DFT results

With GGA-PBE, we obtain for CsKBr$_2$ in P4/mmm (remark: doubtful: the cell and its end members may not have kept one structure) a formation energy referenced to the Pm$\bar{3}$m phases of KBr and CsBr of 25.06 meV atom⁻¹. With GGA-PBE, we obtain for Cs$_3$KBr$_4$ in Im$\bar{3}$m (remark: doubtful: the cell and its end members may not have kept one structure) a formation energy referenced to the Pm$\bar{3}$m phases of KBr and CsBr of 16.73 meV atom⁻¹.